DFT results

* MnPd3Ge2 (space group #62): r2SCAN K0 141 GPa
* Sr4CaYCu4Co2O14 (space group #12): r2SCAN+U K0 123 GPa
* AgSnF6 (space group #2): r2SCAN K0 23 GPa
* Sc2Te5O13 (space group #2): r2SCAN+rVV10 K0 55 GPa
* MoGe2 (space group #180): r2SCAN K0 177 GPa
* SnV3S6 (space group P63/mcm): r2SCAN K0 53 GPa
* NbPd6Te (space group #123): r2SCAN K0 156 GPa
* BaPt5Si2 (space group Immm): r2SCAN K0 135 GPa
* LaMg5Sn2 (space group #71): r2SCAN K0 47 GPa
* LaMnCuC (space group #129): r2SCAN K0 94 GPa
* WPt6Au (space group #123): r2SCAN K0 259 GPa
* ScInSe2 (space group #166): r2SCAN+rVV10 K0 48 GPa
* ThAuSi (space group P-6m2): r2SCAN K0 129 GPa
* Pt5Ge (space group #12): r2SCAN K0 237 GPa
* K2YbCdAs2 (space group P-4m2): r2SCAN+rVV10 K0 30 GPa
* C2PN3Cl4 (space group #63): r2SCAN+rVV10 K0 13 GPa